Relaxed structures from a DFT study of interstitial H near the interface of orthorhombic HfO2(100) on amorphous Al2O3

They can include metastable forms and reference structures, such as a clean host or a free molecule. Learned potentials proposed many of the starting structures, and made any amorphous part.

A periodic cell (Al108HHf100O362, charge -1), relaxed in HSE06:
571
Lattice="11.312 11.2991 0 -11.2096 11.2991 0 0 0 24.4026" pbc="T T T"
O -4.119 15.254 0.039
O 7.144 15.26 0.037
O -7.652 8.155 0.109
O 3.604 8.155 0.116
O -3.771 8.673 0.107
O 7.491 8.67 0.112
O -6.772 10.74 0.088
O 4.492 10.741 0.09
O -5.03 12.895 0.086
O 6.233 12.899 0.088
O 1.381 3.406 0.156
O -2.667 6.101 0.161
O 1.431 14.703 0.155
O -6.53 15.78 0.233
O 4.73 15.782 0.228
O -2.62 17.397 0.167
O -1.21 10.048 0.378
O 10.047 10.051 0.372
O -0.168 6.47 0.531
O -9.445 10.965 0.523
O 1.822 10.963 0.517
O -2.259 13.485 0.493
O 9.004 13.489 0.495
O -0.12 17.765 0.521
Hf -4.865 11.073 0.941
Hf 6.397 11.078 0.945
Hf -2.43 4.245 1.141
Hf 4.134 6.372 1.055
Hf -9.31 12.967 1.122
Hf 1.955 12.964 1.118
Hf -2.383 15.542 1.143
Hf 4.184 17.674 1.051
Hf -0.198 8.332 1.229
Hf -0.152 19.63 1.216
Hf 1.071 5.072 1.416
Hf 1.118 16.369 1.411
Hf -3.736 7.2 1.498
Hf -8.018 9.704 1.459
Hf 3.25 9.707 1.463
Hf -1.368 11.925 1.548
Hf -5.684 14.333 1.458
Hf 5.573 14.339 1.457
Hf -3.686 18.499 1.506
Hf 9.895 11.927 1.552
O -7.445 13.11 1.815
O 3.82 13.116 1.806
O -3.116 10.908 1.961
O 8.147 10.911 1.963
O -0.655 4.043 2.072
O 1.535 8.588 2.1
O -0.608 15.34 2.07
O 1.59 19.865 2.066
O -5.357 6.17 2.22
O 5.9 6.169 2.233
O -1.835 7.913 2.409
O -1.785 19.21 2.405
O 0.437 1.156 2.487
O 2.803 5.639 2.511
O -6.174 10.189 2.453
O 5.09 10.19 2.454
O 0.485 12.45 2.472
O -3.913 14.713 2.547
O 7.349 14.714 2.544
O 2.85 16.94 2.511
O -7.406 7.976 2.715
O 3.86 7.977 2.719
O -5.161 12.511 2.678
O 6.1 12.517 2.68
O 1.635 3.393 2.756
O -2.926 5.658 2.774
O 1.683 14.694 2.758
O -2.876 16.954 2.784
O -0.659 21.542 2.839
O -0.714 10.241 2.856
O 0.406 6.38 3.127
O -4.173 8.521 3.105
O 7.091 8.52 3.113
O -8.602 10.888 3.131
O 2.665 10.904 3.121
O 0.449 17.672 3.112
O -1.834 13.068 3.207
O 9.434 13.066 3.216
O -6.322 15.231 3.217
O 4.935 15.243 3.214
Hf -2.488 9.624 3.687
Hf 8.785 9.627 3.688
Hf -6.871 11.938 3.707
Hf 4.392 11.949 3.71
Hf -0.141 2.899 3.77
Hf -4.682 5.12 3.845
Hf 2.132 7.405 3.778
Hf -0.093 14.185 3.76
Hf 2.166 18.707 3.772
Hf -4.643 16.418 3.859
Hf 3.076 4.055 4.104
Hf -1.413 6.348 4.078
Hf -5.947 8.62 4.083
Hf 5.318 8.625 4.093
Hf -10.444 10.864 4.102
Hf 0.825 10.857 4.103
Hf -3.672 13.139 4.07
Hf 7.593 13.145 4.068
Hf 3.121 15.383 4.101
Hf -1.358 17.642 4.069
O -1.318 4.307 4.639
O -3.549 11.071 4.628
O 7.712 11.075 4.623
O -8.047 13.304 4.623
O 3.244 13.339 4.611
O 1.003 20.122 4.648
O -5.833 6.586 4.689
O 5.425 6.594 4.714
O 0.986 8.809 4.712
O -1.235 15.616 4.658
O 0.157 1.306 5.119
O 2.459 5.8 5.096
O -2.085 8.105 5.081
O -6.589 10.366 5.098
O 4.706 10.383 5.101
O 0.213 12.588 5.084
O 2.46 17.124 5.113
O -2.021 19.385 5.069
O -4.288 14.834 5.168
O 6.973 14.843 5.163
O -5.428 12.599 5.337
O 5.845 12.611 5.338
O 1.312 3.572 5.38
O -3.2 5.825 5.357
O -7.716 8.1 5.356
O 3.533 8.137 5.364
O -0.892 10.323 5.436
O 10.337 10.341 5.405
O 1.361 14.846 5.375
O -3.147 17.112 5.36
O -0.256 6.538 5.817
O -4.68 8.827 5.804
O 6.597 8.836 5.806
O -9.191 11.059 5.839
O 2.147 11.108 5.784
O -2.407 13.331 5.814
O 8.848 13.328 5.828
O -6.866 15.577 5.832
O 4.38 15.603 5.832
O -0.137 17.852 5.812
Hf -2.528 4.084 6.393
Hf 4.164 6.358 6.397
Hf -0.276 8.599 6.399
Hf -4.79 10.863 6.369
Hf 6.499 10.876 6.362
Hf -9.279 13.113 6.393
Hf 2.008 13.099 6.38
Hf -2.494 15.369 6.391
Hf 4.262 17.649 6.387
Hf -0.254 19.901 6.378
Hf 1.032 5.2 6.742
Hf -3.515 7.404 6.706
Hf -8.024 9.665 6.728
Hf 3.268 9.728 6.748
Hf -1.287 11.905 6.717
Hf 9.99 11.915 6.711
Hf -5.739 14.16 6.739
Hf 5.54 14.182 6.721
Hf 1.007 16.423 6.714
Hf -3.496 18.685 6.709
H 1.755 7.031 6.914
O -5.209 6.246 7.245
O -0.72 3.977 7.287
O 6.027 6.229 7.254
O -3.018 10.776 7.304
O 8.292 10.765 7.296
O -7.447 12.985 7.28
O 3.844 13.044 7.284
O -0.671 15.267 7.291
O 1.574 19.84 7.284
O 1.415 9.057 7.515
O 0.463 1.105 7.719
O 0.508 12.413 7.651
O -3.952 14.696 7.742
O 7.306 14.722 7.743
O 2.782 16.947 7.693
O -1.718 19.219 7.738
O 2.909 5.443 7.815
O -1.738 7.923 7.768
O -6.224 10.165 7.776
O 5.069 10.178 7.783
O 3.844 7.94 7.938
O 1.606 3.351 8.026
O -2.846 5.662 7.965
O -7.377 7.92 7.973
O -0.756 10.218 8.042
O -5.085 12.433 8.007
O 6.212 12.457 7.986
O 1.669 14.667 8.021
O -2.8 16.943 7.962
O -0.595 21.45 8
O 0.441 17.562 8.443
O 0.375 6.166 8.514
O -4.106 8.469 8.453
O 7.153 8.466 8.455
O -8.569 10.744 8.5
O 2.773 10.893 8.501
O -1.842 13.058 8.466
O 9.435 13.05 8.471
O -6.266 15.166 8.531
O 4.955 15.274 8.476
Hf 2.073 7.292 8.86
Hf -0.188 2.866 9.003
Hf -4.656 5.139 8.985
Hf 8.821 9.662 9.045
Hf -6.839 11.875 9.017
Hf 4.478 11.914 9.026
Hf -0.13 14.109 9.011
Hf -4.617 16.419 8.987
Hf 2.166 18.654 8.978
Hf -2.458 9.678 9.076
Hf 0.888 10.615 9.192
Hf -10.438 10.773 9.285
Hf 3.149 15.293 9.341
Hf -1.365 17.646 9.331
Hf 3.105 4 9.363
Hf -1.441 6.357 9.361
Hf -5.897 8.54 9.382
Hf 5.353 8.539 9.391
Hf -3.637 13.14 9.396
Hf 7.644 13.146 9.404
O -5.916 6.504 9.816
O 5.343 6.494 9.806
O 0.939 8.669 9.946
O -8.038 13.228 9.916
O 3.292 13.284 9.939
O 0.987 20.059 9.905
O -1.264 4.319 9.982
O -3.569 11.127 9.979
O 7.696 11.111 9.95
O -1.169 15.626 9.976
O 2.417 5.749 10.245
O 0.3 12.431 10.188
O 2.485 17.015 10.22
O 0.183 1.199 10.284
O -4.215 14.868 10.344
O 7.042 14.883 10.328
O -2.014 8.091 10.414
O -1.946 19.38 10.391
O -3.241 5.861 10.524
O -6.54 10.304 10.487
O 4.743 10.325 10.487
O -3.18 17.148 10.514
O -7.755 8.035 10.631
O 3.556 8.052 10.635
O -0.973 10.359 10.621
O 10.272 10.381 10.597
O 1.304 3.47 10.688
O -5.499 12.635 10.685
O 5.801 12.644 10.681
O 1.349 14.744 10.672
O -4.531 8.858 11
O 6.731 8.851 10.993
O -2.335 13.317 11.141
O -0.25 6.563 11.214
O 2.099 10.831 11.158
O -9.179 10.881 11.182
O 8.887 13.313 11.161
O -6.875 15.537 11.218
O 4.393 15.539 11.213
O -0.141 17.878 11.169
Hf 1.915 12.813 11.433
Hf -9.345 12.862 11.486
Hf -2.67 4.138 11.629
Hf 4.067 6.279 11.597
Hf -0.246 8.695 11.641
Hf -2.606 15.432 11.618
Hf 4.13 17.563 11.599
Hf -0.199 20.003 11.617
Hf -4.781 10.819 11.679
Hf 6.501 10.817 11.669
Hf 0.804 5.039 11.875
Hf -3.425 7.387 11.947
Hf 0.85 16.314 11.857
Hf -3.375 18.675 11.933
Hf -7.893 9.512 12.086
Hf 3.388 9.507 12.086
Hf -1.235 11.876 12.121
Hf 10.027 11.907 12.137
Hf -5.89 14.036 12.184
Hf 5.353 14.027 12.183
O -5.386 6.792 12.331
O 5.879 6.789 12.327
O -0.854 4.086 12.632
O -0.802 15.39 12.633
O 2.36 5.894 12.73
O -2.876 10.628 12.674
O 8.395 10.629 12.667
O 3.435 13.247 12.701
O -7.813 13.266 12.72
O 2.401 17.193 12.704
O 1.492 8.494 12.782
O 1.537 19.796 12.762
O 0.396 1.622 12.906
O 0.447 12.919 12.85
O -4.113 14.67 12.937
O 7.125 14.679 12.938
O -2.966 5.68 13.076
O -1.628 8.056 13.117
O -0.208 10.298 13.106
O -2.906 16.976 13.067
O -1.566 19.349 13.094
O -0.159 21.599 13.084
O -6.079 9.778 13.165
O 5.204 9.772 13.169
O -5.122 12.222 13.179
O 6.139 12.219 13.172
O -7.466 7.683 13.396
O 3.803 7.685 13.405
O -3.908 8.212 13.824
O 7.368 8.207 13.814
O -1.87 1.942 13.89
Al -0.336 2.954 13.92
O 1.363 3.852 13.888
Al -5.664 7.754 13.873
Al 5.609 7.761 13.867
O -8.414 10.406 13.872
O 2.858 10.403 13.878
O -1.804 13.229 13.891
Al -0.277 14.239 13.903
O 1.411 15.145 13.867
Al 2.102 7.137 14.028
Al 8.648 9.469 14.04
Al 2.145 18.429 14.013
Al -2.618 9.47 14.051
Al 2.918 14.154 14.13
O -6.803 15.064 14.116
O 4.444 15.05 14.104
Al 1.192 9.875 14.17
Al -8.328 14.173 14.155
Al 1.231 21.176 14.162
Al -3.305 14.003 14.331
Al 7.936 14.007 14.329
O 0.312 6.342 14.449
O 0.366 17.637 14.436
Al -3.61 5.713 14.714
Al -1.125 7.324 14.718
Al -3.549 17.01 14.707
Al -1.07 18.62 14.7
O -5.362 6.043 14.778
O 5.913 6.05 14.779
Al -4.837 11.63 14.801
Al 6.421 11.622 14.792
Al -7.067 9.917 14.971
Al 4.199 9.91 14.977
Al 4.463 5.136 15.177
O -3.508 10.513 15.236
O 7.756 10.511 15.228
Al 4.503 16.419 15.171
O 2.752 5.79 15.345
O 1.575 8.392 15.277
O 2.798 17.081 15.329
O 1.624 19.69 15.261
O -3.204 4.116 15.394
Al 0.966 4.935 15.379
O -1.272 9.013 15.391
O -3.14 15.415 15.39
Al 1.019 16.227 15.367
O -1.213 20.312 15.37
O -6.028 8.486 15.466
O 5.244 8.485 15.467
O -4.241 13.106 15.468
O 7.011 13.1 15.466
O -8.867 13.388 15.53
O 2.375 13.39 15.516
O -0.496 3.843 15.566
O -10.498 10.939 15.606
O 0.769 10.937 15.613
O -0.436 15.133 15.556
O -2.376 6.565 15.715
O -2.316 17.866 15.706
O -6.213 11.283 15.776
O 5.051 11.28 15.778
O -8.044 9.916 16.494
O 3.225 9.912 16.503
Al -9.554 12.189 16.484
Al 1.706 12.194 16.485
Al -1.928 3.972 16.632
Al -0.287 9.922 16.565
Al -1.863 15.269 16.627
Al -0.24 21.22 16.557
O 4.43 4.86 16.931
Al 2.206 8.613 16.928
Al -3.081 10.262 16.927
Al 8.176 10.263 16.922
O 4.472 16.151 16.927
Al 2.254 19.91 16.915
Al -5.176 8.112 16.968
Al 6.093 8.11 16.969
O 1.156 5.211 17.202
Al -3.91 13.282 17.159
Al 7.344 13.279 17.157
O 1.204 16.511 17.194
O -2.221 2.315 17.256
O -3.442 8.592 17.301
O 7.827 8.592 17.294
O -2.163 13.615 17.256
Al 2.911 5.643 17.444
O -4.646 6.431 17.409
O -1.484 10.855 17.428
O 9.774 10.855 17.42
Al 2.957 16.94 17.442
O -4.584 17.73 17.411
Al -6.931 10.964 17.461
Al 4.334 10.965 17.462
Al -2.74 6.854 17.638
Al -2.681 18.152 17.628
O 0.469 1.381 17.726
O 3.086 7.36 17.749
O -3.94 11.593 17.732
O 7.318 11.591 17.731
O 0.522 12.681 17.73
O 3.135 18.658 17.738
O 0.721 9.145 17.796
O -8.423 11.946 17.835
O 2.843 11.953 17.832
O 0.77 20.442 17.785
O -5.94 9.387 17.895
O 5.33 9.385 17.898
O -4.788 14.503 17.896
O 6.467 14.501 17.892
Al -5.294 16.138 17.893
Al 5.959 16.136 17.889
O -2.305 5.059 17.969
O -2.241 16.359 17.963
O -0.977 7.137 18.234
Al -1.139 12.492 18.188
Al 10.119 12.491 18.184
O -0.925 18.441 18.23
Al 0.21 5.837 18.57
Al 0.257 17.137 18.564
O -6.176 11.582 18.991
O 5.086 11.579 18.994
Al -9.573 12.392 19.146
Al 1.692 12.393 19.147
O 3.093 5.335 19.272
Al 0.041 8.317 19.285
O 3.144 16.635 19.269
Al 0.093 19.618 19.28
Al -4.341 11.407 19.445
Al 6.92 11.404 19.446
O 1.207 6.982 19.468
O 1.258 18.282 19.46
Al -6.286 9.212 19.583
Al 4.977 9.21 19.584
O -1.119 2.104 19.747
O 1.659 2.845 19.72
O -3.313 6.79 19.705
Al 3.045 7.226 19.731
O -1.067 13.406 19.749
O 1.712 14.145 19.72
O -5.384 16.233 19.657
O 5.876 16.232 19.654
O -3.26 18.087 19.709
Al 3.095 18.527 19.727
O -0.458 4.728 19.761
O -6.295 7.47 19.842
O 4.968 7.47 19.848
O -8.06 9.182 19.812
O 3.201 9.182 19.813
O -0.405 16.031 19.762
Al -2.263 5.132 19.94
Al -2.21 16.432 19.942
O -10.736 11.151 19.952
O 0.527 11.153 19.956
O -2.484 11.473 20.014
O 8.775 11.471 20.012
O -1.474 8.878 20.122
O -1.422 20.176 20.122
Al 3.032 3.879 20.219
Al 3.085 15.18 20.218
O -3.182 3.694 20.3
Al 6.277 6.45 20.328
Al -4.986 6.45 20.322
O -4.865 9.981 20.339
O 6.395 9.98 20.343
O -4.445 12.925 20.35
O 6.815 12.924 20.35
O -6.787 14.131 20.304
O 4.474 14.13 20.304
O -3.129 14.994 20.299
Al 0.07 3.193 20.39
Al -6.784 12.38 20.425
Al 4.479 12.38 20.428
Al 0.123 14.495 20.39
Al -4.97 14.674 20.449
Al 6.29 14.674 20.449
O -8.467 11.86 20.494
O 2.797 11.859 20.494
Al -1.051 10.56 20.647
Al 10.209 10.56 20.645
Al -2.656 13.27 20.62
Al 8.604 13.269 20.62
Al -9.216 10.216 20.727
Al 2.046 10.216 20.728
O 0.817 8.919 20.96
O 0.869 20.217 20.955
Al -2.393 7.679 21.129
Al -2.342 18.977 21.131
O -1.982 5.98 21.555
O -1.931 17.278 21.559
O 3.022 7.159 21.788
O 3.074 18.459 21.784
O 2.501 4.289 21.913
O -6.229 11.609 21.948
O 2.554 15.589 21.912
O -3.548 8.699 22.025
O 7.711 8.697 22.028
O 5.031 11.608 21.951
O 0.205 2.754 22.097
O -4.872 6.249 22.058
Al -4.957 10.269 22.09
Al 6.301 10.268 22.094
O 0.256 14.056 22.097
O -4.823 17.546 22.064
O -5.023 14.818 22.263
O 6.237 14.82 22.262
O 0.464 6.337 22.436
Al 0.275 8.093 22.399
O -8.496 10.077 22.402
O 2.765 10.075 22.404
O -1 10.544 22.398
O 10.261 10.549 22.395
O -2.514 13.365 22.388
O 8.746 13.365 22.389
O 0.516 17.637 22.431
Al 0.325 19.392 22.394
O -5.988 8.874 22.534
O 5.272 8.871 22.542
Al 2.124 5.891 22.632
Al 2.175 17.191 22.63
Al -7.686 8.532 22.787
Al 3.574 8.531 22.792
Al 1.777 2.981 22.894
O -1.435 7.973 22.883
Al 1.829 14.282 22.892
O -1.384 19.273 22.885
Al -4.699 7.766 23.095
Al 6.563 7.764 23.102
Al 3.68 11.449 23.099
Al -7.58 11.451 23.097
Al -1.243 5.996 23.284
Al -1.192 17.293 23.287
Al -1.121 2.475 23.407
Al -2.448 9.562 23.391
Al 8.81 9.562 23.392
O -3.86 10.847 23.38
O 7.399 10.846 23.384
O -8.488 12.911 23.389
O 2.773 12.911 23.386
Al -3.964 13.793 23.362
Al -1.069 13.773 23.406
Al 7.296 13.797 23.363
Al -5.186 16.274 23.39
Al 6.075 16.277 23.387
O -1.259 4.225 23.77
O 0.817 8.91 23.827
Al 0.264 10.654 23.798
O -1.211 15.522 23.771
O 0.868 20.214 23.818
Al 0.313 21.956 23.796
O -0.149 1.112 24.216
O -0.099 12.408 24.212
O -5.369 6.672 24.311
O 5.893 6.67 24.319
O 2.425 5.824 24.354
O 2.475 17.124 24.353
